{"compound": "Sn-doped rutile TiO2 (1 Sn replacing Ti in 8 formula units)", "system": "commensurately strained (110) film on RuO2, C2/m structure, indexed on the ideal rutile cell with a ≤ b", "method": "PBEsol on r2SCAN+rVV10 geometries", "remark": "not checked against measurements", "mean Born effective charge of Ti along a [e]": 6.20, "mean Born effective charge of Ti along b [e]": 6.20, "mean Born effective charge of Ti along c [e]": 7.26, "mean Born effective charge of Sn along a [e]": 4.83, "mean Born effective charge of Sn along b [e]": 4.83, "mean Born effective charge of Sn along c [e]": 5.26}
{"compound": "perovskite SrTiO3 with 1 Cd for Sr in 8 formula units", "system": "stress-free, space group C2, pseudocubic axes a ≤ b ≤ c", "method": "PBEsol on r2SCAN+rVV10 geometries", "remark": "not checked against measurements", "mean Born effective charge of Ti along a [e]": 6.93, "mean Born effective charge of Ti along b [e]": 6.93, "mean Born effective charge of Ti along c [e]": 7.28, "mean Born effective charge of O along a [e]": -3.15, "mean Born effective charge of O along b [e]": -3.15, "mean Born effective charge of O along c [e]": -3.29}
{"compound": "anatase-phase TiO2 in which 1 Sc and 1 Ta replace Ti atoms in a cell of 8 formula units", "system": "lowest-energy arrangement identified, zero stress, space group P-42m, ideal anatase cell setting with a ≤ b", "method": "PBEsol on r2SCAN+rVV10 geometries", "remark": "not checked against measurements", "mean Born effective charge of Ti along a [e]": 6.60, "mean Born effective charge of Ti along b [e]": 6.60, "mean Born effective charge of Ti along c [e]": 5.42, "mean Born effective charge of Sc along a [e]": 4.39, "mean Born effective charge of Sc along b [e]": 4.39, "mean Born effective charge of Sc along c [e]": 4.42}
{"compound": "perovskite-type SrTiO3 in which zirconium replaces 1 of the titanium atoms in 4 formula units", "system": "(111) film clamped to the lattice of SrRuO3, space group P1, pseudocubic axes a ≤ b ≤ c", "method": "PBEsol on r2SCAN+rVV10 geometries", "remark": "not checked against measurements; for one orientation of the dopants", "mean Born effective charge of Ti along a [e]": 6.84, "mean Born effective charge of Ti along b [e]": 6.84, "mean Born effective charge of Ti along c [e]": 6.43, "mean Born effective charge of O along a [e]": -3.08, "mean Born effective charge of O along b [e]": -3.09, "mean Born effective charge of O along c [e]": -3.02}
{"compound": "Zr-doped rutile TiO2 (1 Zr replacing Ti in 8 formula units)", "system": "stress-free, space group C2/m, the ideal rutile cell's axes a ≤ b", "method": "PBEsol on r2SCAN+rVV10 geometries", "remark": "not checked against measurements", "mean Born effective charge of Ti along a [e]": 5.99, "mean Born effective charge of Ti along b [e]": 5.99, "mean Born effective charge of Ti along c [e]": 7.37, "mean Born effective charge of Zr along a [e]": 6.01, "mean Born effective charge of Zr along b [e]": 6.01, "mean Born effective charge of Zr along c [e]": 7.17}